Calculations on MnCoSn2O6 [R3] (-3.6% biaxial strain in the (0001) plane) with DFT-PBEsol yield a lattice strain Δd/d0 of the (0001) planes of 4.093 %. Calculations on GaO3Sc [Cm] with DFT (LDA) yield an average electron effective mass of 0.41 mₑ. With DFT-PBE, we obtain for an ultrathin sheet of C2CoN2S2 (+1.5% uniaxial strain in its plane, at right angles to a shortest lattice vector) a lowest optical phonon frequency at Γ (imaginary shown as negative) of -59.92 cm-1. With rigid-ion Morse (force field), we obtain for Ba2SrTi3O9 [P4mm] (+2.4% biaxial strain in the (001) plane) (remark: doubtful) a strain energy of 9.368 meV atom⁻¹ and a mean in-plane stress σ∥ (positive = tensile) of 4.803 GPa.